DFT results

InGa₃Al₂P₆ (P3m1), neutral indium on the gallium site (site 2 of 3), 36-site supercell, all Δμ = 0 relative to the elemental phases / MACE-MPA-0 (machine-learned potential) / ΔEf 0.49 eV
ZnCd₅Te₆ (P31m), neutral tellurium monovacancy (site 1 of 3), 36-site supercell, all Δμ = 0 relative to the elemental phases / AM05 (remark: doubtful: it includes the strain energy of another functional's geometry) / ΔEf 2.67 eV
CuAl7 (P2/m), neutral Al vacancy (site 1 of 5), 32-atom cell, Cu-rich / DFT-PBE (remark: doubtful: it includes the strain energy of another functional's geometry) / ΔEf 0.52 eV
Y₃Pd₄ (R3̄), neutral palladium monovacancy (site 2 of 3), 28-atom cell, Pd-rich growth conditions / DFT-r2SCAN / ΔEf 1.63 eV
ordered Hf₀.₇₅Ti₀.₂₅S₂ (P2/m), neutral sulfur monovacancy (site 1 of 4), 24-site supercell, all Δμ = 0 relative to the elemental phases / DFT (LDA) (remark: doubtful: it includes the strain energy of another functional's geometry) / ΔEf 3.98 eV
HfZrPtS6, neutral S-on-Pt antisite in a sheet, 36-atom cell, from the pure elements / PET-MAD-S 1.6 (machine-learned potential) / ΔEf 2.23 eV
ordered TiSi₀.₇₅Ge₀.₂₅ (P2/m), neutral germanium on the silicon site (next to 2 Ge, 2 Si and 8 Ti), 32-site supercell, all Δμ = 0 relative to the elemental phases / DFT-PBE / ΔEf 0.14 eV
Ti3CN2 (P-3m1), neutral N vacancy, 24-atom cell, from the pure elements / DFT (LDA) (remark: doubtful: it includes the strain energy of another functional's geometry) / ΔEf 3.53 eV
stannite CZGS, neutral germanium monovacancy, 32-site supercell, all Δμ = 0 relative to the elemental phases / PW91 (remark: doubtful: it includes the strain energy of another functional's geometry) / ΔEf 2.85 eV
TaNbAl6 (C2/m), neutral Al vacancy (next to 8 Al, 1 Nb and 3 Ta), 24-atom cell, from the pure elements / DFT-r2SCAN (remark: doubtful: it includes the strain energy of another functional's geometry) / ΔEf 2.97 eV
MgZn₂S₂Se (P3m1), neutral magnesium monovacancy, 24-site supercell, all Δμ = 0 relative to the elemental phases / DFT-PBEsol / ΔEf 5.26 eV
ordered PbZr₀.₅Ti₀.₅O₃ (Imm2), neutral titanium on the zirconium site, 40-site supercell, all Δμ = 0 relative to the elemental phases / MACE-MPA-0 (machine-learned potential) / ΔEf 0.60 eV
Ti (titanium) (Fm3̄m), neutral titanium self-interstitial, 27-site supercell, all Δμ = 0 relative to the elemental phases / revPBE (remark: doubtful: it includes the strain energy of another functional's geometry) / ΔEf 3.70 eV
MoGeSi (I4mm), neutral germanium monovacancy, 27-site supercell, all Δμ = 0 relative to the elemental phases / DFT-r2SCAN / ΔEf 2.54 eV
GeSi₂N₄ (R3m), neutral nitrogen monovacancy (site 3 of 4), 28-site supercell, all Δμ = 0 relative to the elemental phases / DFT-r2SCAN (remark: doubtful: it includes the strain energy of another functional's geometry) / ΔEf 5.81 eV
Pd₃Li₃Al₂ (Pmm2), neutral lithium on the aluminum site (site 2 of 2), 32-site supercell, all Δμ = 0 relative to the elemental phases / SevenNet-l3i5 (machine-learned potential) / ΔEf 0.44 eV